DFT results

ordered Hf$_{0.5}$Zr$_{0.5}$O$_2$ in Pc, monoclinic, complex of Al substituting for Zr and N substituting for O (Al$_\text{Zr}$–N$_\text{O}$), polar orthorhombic phase, Hf and Zr in alternate (001) planes, charge +3, spin 1/2, on the O site with 1 Hf and 2 Zr at a mean 2.11 Å, about C1 symmetry, nucleus: Hf with 7 O at 2.06 to 2.30 Å, 3.1 Å from the atom with the most spin / PBEsol on HSE06 geometries / Voronoi atomic spin population ρ 0.012 electrons
O on N's site with added H near the interface of Al2O3 on GaN(0001), 4.1 Å inside GaN from interface 1, Al$_2$O$_3$/GaN on the (0001) Ga face / HISS (remark: one site in one model; shallow levels aren't counted; the passivant doesn't stay bonded at the defect; its depth differs with its charge) / preferred charge state in the p-type limit (Fermi level at the GaN VBM) 2 e / stable charge state at the CBM of GaN 0.00 e
(100)-oriented freestanding β-Ga$_2$O$_3$ (C2/m) film 6 cation layers thick, indexed using lattice parameters 12.2, 3.0 and 5.8 Å, 2×1 simulation cell, 5 H$_2$O per 35 Å² added to each of the two surfaces / r2SCAN+rVV10 (remark: not checked against measurements; some molecules are loosely bound and turn easily; sensitive to the arrangement of H) / average cation Bader charge in cation layer 1 (counted from the surface with the higher vacuum level) 1.95 e / average cation Bader charge in cation layer 2 (counted from the surface with the higher vacuum level) 1.95 e / average cation Bader charge in cation layer 3 (counted from the surface with the higher vacuum level) 1.96 e / average cation Bader charge in cation layer 4 (counted from the surface with the higher vacuum level) 1.96 e / average cation Bader charge in cation layer 5 (counted from the surface with the higher vacuum level) 1.95 e / average cation Bader charge in cation layer 6 (counted from the surface with the higher vacuum level) 1.95 e
reaction Ti(CH3)(NH3)Cp2* → Ti(NH3)Cp2* + CH3* on N/Ti-terminated TiN(100) / optB88-vdW//rev-vdW-DF2 (remark: this method puts whole depositions too far uphill) / reaction energy with each species adsorbed separately -0.12 eV